Computed values

| Compound | Case | Theory | Remark | Stable defect charge at E_F − E_V = 0, with E_V that of Si [e] | Stable charge state with the Fermi level at the conduction band minimum of Si [e] |
|---|---|---|---|---|---|
| Si vacancy close to the Si(001)/SiO₂ interface in model no. 3 | at a depth of 3.4 Å in the Si from interface 1 | HISS | one site in one model; shallow levels aren't counted; a nearby site is lower; a lower state of another sort isn't counted; includes a wider rearrangement of the stack | 0.00 | -1 |